{"compound": "atomic N adsorbed on bare Ru(0001)", "system": "coverage 0.99 per nm²", "method": "r2SCAN+rVV10", "min. d(N–Ru), adsorbate N to surface Ru [angstrom]": 1.91}